Simulation summary

With DFT-r2SCAN, we obtain for LiGdHg$_{22}$Cd$_8$S$_{32}$ in P$\bar{4}$2m an energy of formation of -0.45 eV per atom.
With DFT-r2SCAN, we obtain for cubic SrTiO$_3$ an energy of formation of -3.47 eV per atom. In the lab, it shows a formation enthalpy of -3.491 eV/atom (cubic).
Calculations on CuMg$_{30}$GaV$_{16}$O$_{72}$ in P3 with DFT-r2SCAN yield an energy of formation of -2.74 eV per atom.
With DFT-PBEsol, we obtain for Ta$_7$Nb$_2$Au$_4$C$_6$ in P2/m an energy of formation of -0.51 eV per atom.
Calculations on Lu$_2$WO$_6$ in P2/c (without spin polarization) with DFT-HSE06 yield an energy of formation of -3.08 eV per atom.
With DFT-r2SCAN, we obtain for NaCa$_5$GeAsO$_2$ in Pmma an energy of formation of -1.81 eV per atom.
Calculations on KPt$_4$Cu in P$\bar{6}$m2 with DFT-r2SCAN yield an energy of formation of -0.15 eV per atom.
Calculations on Ti35N36 in P-31m with DFT-r2SCAN yield an energy of formation of -1.92 eV per atom.
Calculations on Hg3Cd8MoS12 in P1 with r2SCAN+rVV10 yield an energy of formation of -0.52 eV per atom.
With DFT-r2SCAN, we obtain for Cd$_4$Ti$_5$N$_4$ in P$\bar{3}$m1 an energy of formation of -1.24 eV per atom.
Calculations on Hf$_{19}$C$_{11}$P$_5$S$_4$ in P3m1 with DFT-r2SCAN yield an energy of formation of -1.27 eV per atom.
With DFT-r2SCAN, we obtain for Cs$_2$Ge$_2$Si$_2$O$_9$ in P$\bar{3}$ an energy of formation of -2.32 eV per atom.
Calculations on Y$_2$CF$_2$ in P$\bar{3}$m1 with DFT-r2SCAN yield an energy of formation of -2.70 eV per atom.
Calculations on MgAl$_6$SiP$_8$ in Pm with DFT-r2SCAN yield an energy of formation of -0.67 eV per atom.
Calculations on Pa2ZrN3 in P-3m1 with DFT-r2SCAN yield an energy of formation of -1.82 eV per atom.
Calculations on LiAgZnSiO$_4$ in Pc with DFT-r2SCAN yield an energy of formation of -2.04 eV per atom.
With DFT-r2SCAN, we obtain for La2Te3O12 in P-3m1 an energy of formation of -1.90 eV per atom.
Calculations on Ba$_8$Cu$_4$(BO$_4$)(AsO$_4$)$_6$(ClO$_4$) in Pm with r2SCAN+U yield an energy of formation of -1.99 eV per atom.
Calculations on RhPtAs in P$\bar{6}$2m with DFT-r2SCAN yield an energy of formation of -0.24 eV per atom.
With r2SCAN+rVV10, we obtain for W4MoCrZn6Al12 in Pm an energy of formation of -0.15 eV per atom.
With revTPSS, we obtain for IrPt in C2/m an energy of formation of 0.02 eV per atom.
With DFT-r2SCAN, we obtain for BaPd in Cmcm an energy of formation of -0.58 eV per atom.
With DFT-r2SCAN, we obtain for Zr$_3$Os$_3$GeP$_2$ in P$\bar{6}$2m an energy of formation of -0.93 eV per atom.
Calculations on Sr$_3$Ge$_2$Si$_2$Te in I$\bar{4}$2m with r2SCAN+rVV10 yield an energy of formation of -0.84 eV per atom.